reaction Ru(acac)* + O* → Ru(CH3C(O)CHC(CH2)O)* + OH* on Ru(10-11), acac: acetylacetonate
functional: harmonic transition-state theory on optB88-vdW//rev-vdW-DF2
remark: the same calculation in rev-vdW-DF2 missed its lab check on barriers; close to its periodic image, so may depend on the cell's size; the barrier may be too low, as DFT didn't follow the whole path
log10 of the forward rate constant in s⁻¹ (200 °C, per site at unit coverages): 1.9
log10 of the forward rate constant in s⁻¹ (300 °C, per site at unit coverages): 3.8
log10 of the forward rate constant in s⁻¹ (400 °C, per site at unit coverages): 5.1

amorphous SiO2 surface with OH at an areal density of 4.1 nm⁻², Si atom (in F2Si; bonded to 2 F, and to O and Si of the surface) of reacted SiF2 (inserted into a surface Si-O bond), coverage 0.69 per nm²
functional: r2SCAN ΔSCF on r2SCAN+rVV10 geometries
remark: its lab check passed, but had no case like this; one small patch, and a learned potential made the glass; the surface is metastable, as it has a lower form; other products may be lower
core-level Si 2p3/2 binding energy (from the vacuum level of the adsorbate-free surface, calibrated to one measured line): 108.50 eV
core-level Si 2p3/2 binding-energy shift (relative to the substrate's own line): -0.36 eV
initial-state part of the Si 2p3/2 shift (relative to the substrate's own line): -0.55 eV
final-state (screening) part of the Si 2p3/2 shift (relative to the substrate's own line): 0.19 eV

a single Mo adatom on Cu(100) with a quarter monolayer of I
functional: RPBE
remark: not checked against measurements; the added element's arrangement is assumed
hopping diffusion barrier in the easiest direction: 0.257 eV

4H-carborundum, Rh interstitial (Rh_i), net spin 2 μB at charge +1 and 1 μB at charge 0, in a metastable form at charge 0
functional: r2SCAN + one-dimensional multiphonon theory with HSE06 coupling
remark: the spin is unsure; the carrier changes its orbital on the way; one vibration describes it poorly; depends on where the coupling is taken; such values missed their lab check badly, and real capture can be far faster
direct multiphonon capture cross-section at 300 K (hole capture at charge 0): 2.9e-17 cm²

clean TiN(100), reaction Ru(dmbd)(CO)3 → Ru(CO)3* + dmbd* (Ru(dmbd)(CO)3 = tricarbonyl(2,3-dimethylbutadiene)ruthenium) at a full inhibitor layer of butanal (bound by butanal → C4H7O* + ½ H2; 5.6 per nm²), less one molecule per cell,, 1.78 nm² cell, gas at 10 Pa
functional: transition-state theory on r2SCAN+rVV10
remark: not checked against measurements; from a constrained structure, not a true saddle; its electronic state is in doubt; the final products' energy is unknown; the inhibitors move aside, over an unknown barrier; with estimated vibrations
log10 of the net rate per site in s⁻¹, ignoring competing reactions (150 °C): -46.1
log10 of the net rate per site in s⁻¹, ignoring competing reactions (250 °C): -37.9
log10 of the net rate per site in s⁻¹, ignoring competing reactions (350 °C): -32.4

the gas-phase ion-pair formation e⁻ + Ni(NH2) → Ni⁺ + NH2⁻ + e⁻
functional: r2SCAN-D4//ωB97X-D3(BJ)
remark: not checked against measurements; the double hybrid and the other functionals disagree
thermochemical threshold energy at 0 K: 10.55 eV

gas-phase dissociative electron attachment e⁻ + AlH2(NHtBu) → AlH(NHtBu) + H⁻
functional: ωB97M-V//ωB97X-D3(BJ)
remark: not checked against measurements
thermochemical threshold energy at 0 K: 2.95 eV

aqueous cleavage of the Si-O bond of Si(CH3)3-OSi(CH3)2(OSi(CH3)3) by acid hydrolysis with H3O⁺, 3 further explicit waters, etchant at 1 mol/L, direct path with no adduct
functional: ωB97M-V/C-PCM//B3LYP-D4
remark: this method missed its lab check; probably too high, as the hydronium must stay beside the bond
Gibbs energy of the reactant complex relative to the separated reactants (25 °C): 32.7 kJ/mol
Gibbs energy of the transition state relative to the separated reactants (Si-O forms and Si-O breaks, 25 °C): 86.1 kJ/mol
Gibbs energy of the product complex relative to the separated reactants (25 °C): 41.2 kJ/mol

O interstitial near the amorphous SiO2/amorphous InGaZnO4 interface, 0.4 Å into the amorphous InGaZnO4 from interface 2, bonded to 1 O + 1 Si at charge +1, bonded to 1 Si + 1 Zn at charge -2
functional: HSE
remark: one site in one model; the defect moves or rebonds away from this site; this method missed its lab check
effective correlation energy U (charge 0): 1.35 eV

heavily doped β-Ga2O3 (C2/m) in which Zr occupies 1.67% of the Ga positions (N_Zr = 6.3×10²⁰ cm⁻³), periodic array of neutral dopants, site beside 6 O, at the undoped r2SCAN lattice, no spin-orbit coupling
functional: r²SCAN
remark: not checked against measurements
number of free electrons per dopant: 1

CF2 adsorbed on fluorinated monoclinic ZrO2(-111), with 18.0 F per nm², coverage 0.75 per nm², intact
functional: r2SCAN+rVV10
remark: the surface is metastable, as it has a lower form
net Bader charge on the adsorbate: 0.09 e
vacuum level shift on adsorption: -0.35 eV

clean RuAl(110), surface Al atom (bonded to 6 Ru and 3 Al, and to 2 C of the adsorbate; 0.3 Å below the adsorbate-free surface's top heavy atom) beside reacted HfCp(NMe2)3 (split into C11H22HfN3 (on Al and Ru) and H (on Ru)), coverage 1.00 per nm²
functional: RPBE ΔSCF on r2SCAN+rVV10 geometries
remark: its lab check passed, but had no case like this; other products may be lower
core-level Al 2p3/2 binding-energy shift (relative to the substrate's own line): 0.30 eV

gas-phase reaction Si(CH3)2(N(CH3)2)2 + Si(O)(OSiH3)3 → Si(CH2)(CH3)(N(CH3)2)2 + Si(OH)(OSiH3)3, second reactant: a molecular model of a non-bridging oxygen, which is an Si-O radical; surface modeled: silica
functional: PW6B95-D3(BJ)//ωB97X-D3(BJ)
remark: not checked against measurements
activation enthalpy at 298 K (from separated reactants, doublet path): -40.5 kJ/mol

dissociative splitting of N2(ads) to 2 N(ads) over Al-terminated Al3Ta (110)
functional: harmonic transition-state theory on RPBE//rev-vdW-DF2
remark: the reactant is unbound in this method, so this means little
log10 of the forward rate constant in s⁻¹ (200 °C): 11.2
log10 of the forward rate constant in s⁻¹ (300 °C): 11.5
log10 of the forward rate constant in s⁻¹ (400 °C): 11.8

gold dialuminide (AuAl2) (space group Fm-3m), V_Al–C complex, C next to 4 Al and 1 Au, host Au displaced off the lattice sites, including the vacancy's formation, C taken from diamond, removed Al referred to the pure element
functional: r2SCAN+rVV10 on rescaled r2SCAN geometries
remark: not checked against measurements
solution energy (without zero-point energy): 3.77 eV

the gas-phase reaction SiH2Et2 → SiH2Et + Et
functional: r2SCAN-D4//PBE0-D3(BJ)
bond dissociation enthalpy at 298 K: 325.0 kJ/mol

Cp/Al3Sc(111) (Al/Sc-terminated), 1.16 nm² cell
functional: rev-vdW-DF2
remark: at best metastable in rev-vdW-DF2; a forced packing, past saturation
work function (4.3 per nm²): 4.31 eV
mean Bader charge per adsorbate (4.3 per nm²): -0.66 e

the gas-phase dissociative ionization e⁻ + MgCpH → MgH + Cp⁺ + 2 e⁻
functional: r2SCAN-D4//ωB97X-D3(BJ)
remark: not checked against measurements
thermochemical threshold energy at 0 K: 11.70 eV

glassy Ga2O3, O atom (neighbours Ga at 1.89 Å (which has 4 O), Ga at 2.05 Å (5 O); H at 1.005 Å; 1.01 Å from the defect) at interstitial H (charge 0; as a hydroxyl; nearest metals Ga at 2.1 Å, Ga at 2.4 Å, Ga at 2.6 Å, Ga at 2.9 Å and Ga at 3.4 Å)
functional: r²SCAN
remark: a learned potential made the glass; this form is never the stable one in HSE06
net s spin on the atom (in its PAW sphere): 0.010 electrons
net p spin on the atom (in its PAW sphere): 0.073 electrons

1T-HfS2 monolayer, free-standing, with one top-side S point vacancy and one Ru atom, at the transition state for passing through
functional: r2SCAN+rVV10
height above the sheet's mid-plane: 0.01 Å
Bader charge of Ru: -0.44 e
Hirshfeld moment of Ru: 0.02 μB
net spin moment: 0 μB
shortest Ru-S distance: 2.42 Å
shortest Ru-Hf distance: 2.46 Å

clean Si0.75Ge0.25(001)-(2×1) with ain-plane = a_Si (ε = −1.0%), reaction Si2H6(g) → Si2H5* + H* (dissociative adsorption; Si2H5 goes to the Ge atom and H to the Si atom) at the two atoms of one dimer (bare Si and bare Ge), 2.36 nm² cell
functional: transition-state theory on r2SCAN+rVV10
remark: this method missed its lab check on barriers; one random arrangement of the alloy
log10 of the rate of crossing the barrier in s⁻¹ (from the gas at 1 Torr, per free site, 400 °C): 3.4
log10 of the rate of crossing the barrier in s⁻¹ (from the gas at 1 Torr, per free site, 600 °C): 2.9
log10 of the rate of crossing the barrier in s⁻¹ (from the gas at 1 Torr, per free site, 800 °C): 2.6
log10 of the rate of crossing the barrier in s⁻¹ (from the gas at 1 Torr, per free site, 1000 °C): 2.5
log10 of the rate constant of crossing the barrier in s⁻¹ (from the adsorbed state, 400 °C): 9.7
log10 of the rate constant of crossing the barrier in s⁻¹ (from the adsorbed state, 600 °C): 10.1

reaction Ti(N(CH3)2)3* → Ti(N(CH3)2)2* + N(CH3)2* on Si-terminated TiSi(210) (axes b < c < a)
functional: harmonic transition-state theory on RPBE//rev-vdW-DF2
log10 of the forward rate constant in s⁻¹ (200 °C): 7.5
log10 of the forward rate constant in s⁻¹ (300 °C): 8.7
log10 of the forward rate constant in s⁻¹ (400 °C): 9.5
log10 of the backward rate constant in s⁻¹ (300 °C, per site at unit coverages): 12.4

monoclinic hafnium(IV) oxide, Au interstitial (Au_i), charge 0, spin 1/2, about C1 symmetry, nucleus: O with 3 Hf at 2.08 to 2.12 Å, 2.65 Å from the atom with the most spin
functional: r2SCAN on HSE06 geometries
remark: this charge is never the stable one
quadrupole coupling eQVzz/h of ¹⁷O: 1.07 MHz
net spin on the atom (in its Voronoi cell): 0.036 electrons

a-In–Ga–Zn–O with cation ratio In:Ga:Zn = 3:1:1, In atom (bonded to 5 O; 3.63 Å from the defect) at interstitial H (charge -1; as a hydroxyl; nearest metals In at 2.7 Å, In at 2.7 Å, In at 2.9 Å, In at 3.0 Å and Ga at 3.0 Å)
functional: r²SCAN
remark: not checked against measurements; a learned potential made the glass; metals trap two of the electrons, and in HSE06 such forms are almost never as stable as charge +1; without the cell's charged background, about 0.2 eV higher per unit of positive charge; with the core hole its sign may differ
initial-state In 1s binding-energy shift (relative to its element's mean in the defect-free film): 0.20 eV
initial-state In 1s binding-energy shift (relative to the same atom without the defect): 0.02 eV